Simulation summary

Crystal & Space group & Case & Method & Remark & Result \\
\hline
La5Mg6Sr & - & thin film exposing the (001) face, ~8 Å thick ({110} of the parent cubic lattice) & HISS & doubtful & density of states within about 0.2 eV of the Fermi level 1.093 states/eV per atom \\
Fe2Co3Ni2 & R3m & - & r2SCAN+rVV10 & - & density of states within about 0.2 eV of the Fermi level 0.768 states/eV per atom; spin polarisation near the Fermi level -66.15 %; largest spin moment on one atom 2.891 μB \\